CrSi2 in P6422, -1.2% uniaxial strain along [0001] by PBE → softest optical mode frequency at q = 0 (negative if unstable) 203.5 cm⁻¹
CsNa3S2 in C2/m, on the lattice of CsAg3S2 by PBEsol → softest optical mode frequency at q = 0 (negative if unstable) 43.40 cm⁻¹
Cd$_{6}$PAs$_{3}$ in R$\bar{3}$m, No. 166 by PET-OMAD-S (machine-learned potential) → softest optical mode frequency at q = 0 (negative if unstable) -56.53 cm⁻¹
RhIrO$_{4}$ in Cmmm, No. 65, P = 16 GPa by PBE → softest optical mode frequency at q = 0 (negative if unstable) 111.0 cm⁻¹
Mn2ZrGeO6 in R3 by rigid-ion Morse (force field) → softest optical mode frequency at q = 0 (negative if unstable) 124.6 cm⁻¹
SiNb$_{3}$C$_{2}$N$_{2}$ in P$\bar{6}$m2, No. 187 by MACE-MPA-0 (machine-learned potential) → softest optical mode frequency at q = 0 (negative if unstable) -302.4 cm⁻¹
Sc$_{2}$SnSiO$_{7}$ in Cm, No. 8 by rigid-ion Morse (force field) (remark: doubtful: it relaxed to a cell whose proportions differ from the given one's by over 8%) → softest optical mode frequency at q = 0 (negative if unstable) -56.87 cm⁻¹
YNbPt$_{2}$ in Amm2, No. 38 by SevenNet-0 (machine-learned potential) → softest optical mode frequency at q = 0 (negative if unstable) 55.33 cm⁻¹
HfSiTe, nanosheet by SevenNet-0 (machine-learned potential) → softest optical mode frequency at q = 0 (negative if unstable) 41.50 cm⁻¹
Pb5STe4 in I4/mmm by GFN1-xTB (tight binding) → softest optical mode frequency at q = 0 (negative if unstable) -190.6 cm⁻¹
TiW$_{2}$NbCo$_{8}$ in P3m1, No. 156 by SevenNet-l3i5 (machine-learned potential) → softest optical mode frequency at q = 0 (negative if unstable) 36.13 cm⁻¹
GaBNAs in P$\bar{6}$m2, No. 187 by LDA → softest optical mode frequency at q = 0 (negative if unstable) 31.66 cm⁻¹
Pb$_{2}$BiNbO$_{6}$ in Pmm2, No. 25 by rev-vdW-DF2 → softest optical mode frequency at q = 0 (negative if unstable) -129.1 cm⁻¹
Ba4Se3O in Pm-3m by MACE-MPA-0 (machine-learned potential) → softest optical mode frequency at q = 0 (negative if unstable) -141.5 cm⁻¹
PbGeC$_{2}$ in P$\bar{4}$m2, No. 115, in the PbSiC$_{2}$ lattice by PET-OMAD-S (machine-learned potential) → softest optical mode frequency at q = 0 (negative if unstable) 118.5 cm⁻¹
K$_{2}$CuAs in Cmcm, No. 63, P = 1.5 GPa by PBE → softest optical mode frequency at q = 0 (negative if unstable) 70.64 cm⁻¹
TiPBr in P3m1, No. 156, -0.5% (0001) biaxial strain by PBE+D3(BJ) → softest optical mode frequency at q = 0 (negative if unstable) 119.1 cm⁻¹
Ti6IrAu in Pm-3 by PET-MAD-S 1.6 (machine-learned potential) → softest optical mode frequency at q = 0 (negative if unstable) 111.3 cm⁻¹
SnSi$_{3}$ in P$\bar{4}$m2, No. 115 by revPBE → softest optical mode frequency at q = 0 (negative if unstable) 101.2 cm⁻¹
Al$_{2}$PSb in P3m1, No. 156, -3% [11$\bar{2}$0] uniaxial strain by PBEsol → softest optical mode frequency at q = 0 (negative if unstable) 54.72 cm⁻¹
WO$_{3}$ in P4/nmm, No. 129, -3% equibiaxial strain in (001), other strain components zero by r2SCAN → softest optical mode frequency at q = 0 (negative if unstable) -188.4 cm⁻¹
L12 TiPt$_{3}$, -1.2% (001) biaxial strain by MACE-MPA-0 (machine-learned potential) → softest optical mode frequency at q = 0 (negative if unstable) 115.3 cm⁻¹
LaCuNCl in R3m, No. 160, P = 1.5 GPa by PBE → softest optical mode frequency at q = 0 (negative if unstable) 94.55 cm⁻¹, average high-frequency dielectric constant 5.340
LiScTe$_{2}$ in R$\bar{3}$m, No. 166 by PET-OMat-S (machine-learned potential) → softest optical mode frequency at q = 0 (negative if unstable) 87.75 cm⁻¹
Sb2TeSe in R-3m by SevenNet-0 (machine-learned potential) (remark: doubtful: it relaxed to a cell whose proportions differ from the given one's by over 8%) → softest optical mode frequency at q = 0 (negative if unstable) -72.91 cm⁻¹
Hf$_{2}$ZrS$_{6}$ in C2/m, No. 12 by r²SCAN+D3(BJ)-ATM → softest optical mode frequency at q = 0 (negative if unstable) 55.24 cm⁻¹
SbB5N6 in R32 by GFN1-xTB (tight binding) → softest optical mode frequency at q = 0 (negative if unstable) -599.2 cm⁻¹
YCuTe2 in P3m1, -1.2% biaxial strain in the (10-10) plane by PET-MAD-S 1.6+D3(BJ) (machine-learned potential) → softest optical mode frequency at q = 0 (negative if unstable) 73.46 cm⁻¹
TaNbC$_{2}$ in P$\bar{6}$m2, No. 187 by PBE → softest optical mode frequency at q = 0 (negative if unstable) 201.5 cm⁻¹
tetragonal Pt$_{2}$Si, +2.4% equibiaxial strain in (110), other strain components zero by PBE → softest optical mode frequency at q = 0 (negative if unstable) 109.0 cm⁻¹
Pb$_{3}$S$_{2}$Se in Immm, No. 71, -1.5% [100] uniaxial strain by optB88-vdW → softest optical mode frequency at q = 0 (negative if unstable) -25.48 cm⁻¹
SnSSe in P$\bar{3}$m1, No. 164 by r²SCAN+rVV10 → softest optical mode frequency at q = 0 (negative if unstable) 24.82 cm⁻¹